Calculations on Cs₃RbTe₂Cl₈Br₄ (P4̄m2, No. 115) with DFT (PBEsol) yield an average electronic part of the relative permittivity of 3.660, a directionally averaged long-wavelength refractive index of 1.913 and a birefringence Δn (ne − no) of 0.102. Calculations on LaAgOSe (P4/nmm, No. 129) with DFT (LDA) (remark: doubtful) yield an average electronic part of the relative permittivity of 8.016 and a directionally averaged long-wavelength refractive index of 2.831. With SOGGA11, we obtain for CdHgZn₂Te₄ (P4̄m2, No. 115) an average electronic part of the relative permittivity of 7.789 and a directionally averaged long-wavelength refractive index of 2.791. With DFT (PBEsol), we obtain for Ga₄SeSTe₄ (Cm, No. 8) (remark: doubtful) an average electronic part of the relative permittivity of 9.992 and a directionally averaged long-wavelength refractive index of 3.161.